At the HSE06 level, the neutral barium vacancy (V_Ba) (next to 6 Au, 1 Ba and 6 Ge) in Au5Ba4Ge3 [Cm] (relative to the pure elements, supercell of 36 atoms) (remark: doubtful: it includes the strain energy of another functional's geometry) shows a formation enthalpy of 2.93 eV.

According to PBEsol, orthorhombic molybdenum hemicarbide (110) (7.4 Å thick) has a WF of 3.83 eV. In experiments on Mo2C (phase not stated), the work function is 4.74 eV.

According to WC, Sc2YN3 (100) [Cmcm] (17.1 Å thick) has a valence band maximum below the vacuum level of 3.35 eV.

According to r2SCAN+rVV10, RhTa (100) [Pmma] (20.4 Å thick) has a density of states N(E) averaged over approximately EF ± 0.2 eV of 0.693 states/eV per atom.